First-principles data

CsKCuBr4 (P21/m); r2SCAN+rVV10; electron effective mass along the b axis 1.6 m₀; electron effective mass m_e* at 19° from the (001) normal 4.2 m₀; effective mass m_n* for electrons 19° away from the a axis 5.3 m₀
Sr3Pd2Zn9 (Immm); r²SCAN; absorption cross section per particle volume (C_abs/V) for a small sphere immersed in water, 400 to 700 nm 26 μm²/μm³; absorption cross section per particle volume (C_abs/V) for a small sphere immersed in water, 700 to 1350 nm 4.0 μm²/μm³
C14H12CdO7 (Ima2); r2SCAN + spin-orbit coupling; spin splitting of the valence band 0.00 meV; spin splitting of the conduction band 0.00 meV
InTiS2 (R-3m); r²SCAN; enthalpy of formation -1.2 eV atom⁻¹
C12H12I3N2Sb (P-1); r2SCAN+rVV10; mean N Bader volume 14.5 Å³; mean H Bader volume 6.7 Å³; mean C Bader volume 10.5 Å³; mean Sb Bader volume 22.0 Å³; mean I Bader volume 50.4 Å³
CaMgPtGa2 (Imm2); r²SCAN; product of resistivity and electron mean free path along the least favourable axis 12.4 ×10⁻¹⁶ Ω m²
Lu2Te4O11 (C2/c); r2SCAN shifted to the HSE06 gap; refractive index at 589 nm at 46° to the c axis 2.03; n (E ∥ b, λ = 589 nm) 2.18; index of refraction at 30° to the a-axis for a wavelength of 589 nm 2.29
ZrCuSiAs-type LaMnAsO (P4/nmm); r²SCAN; molecular-field ordering temperature 1420 K; asymptotic Curie temperature -2470 K; energy span of the magnon dispersion 158 meV; max. magnon speed 28 km s⁻¹